DFT (PBEsol) predicts that orthorhombic WCr<sub>2</sub>Si<sub>6</sub> (C222, No. 21) (+1% (001) biaxial strain) has a first-shell W bond distance (max.) of 2.605 Å and a strain perpendicular to the (001) plane of -0.536 %.

DFT (PBE) predicts that β-tungsten diphosphide (+1.2% (001) biaxial strain) has a first-shell W bond distance (max.) of 2.532 Å and a strain perpendicular to the (001) plane of -0.811 %.

PBE+D3(BJ) gives monoclinic W<sub>4</sub>SSe<sub>7</sub> (Pm, No. 6) (+1% (001) biaxial strain) a first-shell W bond distance (max.) of 2.551 Å and a strain perpendicular to the (001) plane of -0.378 %.

DFT (PBEsol) predicts that monoclinic WMo<sub>5</sub>N<sub>6</sub> (C2/m, No. 12) (+2% uniaxial deformation along [001]) has a first-shell W bond distance (max.) of 2.165 Å and an average transverse strain of -0.522 %.

PBE+D3(BJ) predicts that monoclinic W<sub>2</sub>Mo<sub>2</sub>SeS<sub>7</sub> (Cm, No. 8) (+2% (100) biaxial strain) has a first-shell W bond distance (max.) of 2.541 Å and a strain perpendicular to the (100) plane of -0.669 %.

DFT (PBE) predicts that Cr2WMoN4 (Cm) (-1.2% biaxial strain in the (100) plane) has a first-shell W bond distance (max.) of 2.138 Å and a strain perpendicular to the (100) plane of 0.700 %.

DFT (PBEsol) gives monoclinic W<sub>3</sub>MoSi<sub>8</sub> (P2/m, No. 10) (-3.6% (010) biaxial strain) a first-shell W bond distance (max.) of 2.612 Å and a strain perpendicular to the (010) plane of 1.299 %.

DFT (PBE) predicts that orthorhombic SnWO<sub>5</sub> (Pmn2<sub>1</sub>, No. 31) (+0.8% uniaxial deformation along [001]) has a first-shell W bond distance (max.) of 2.100 Å and an average transverse strain of -0.214 %.